Computed values

Crystal  Case  Theory  Shortest bond from adsorbate H to surface Cu [Å]  Largest change in Hf-C bond length on adsorption [Å]  Largest change in C-H bond length on adsorption [Å]
HfCp2Me2 adsorbed on bare Cu(111)  coverage 1.14 per nm², intact  r²SCAN+rVV10  1.97  0.032  0.021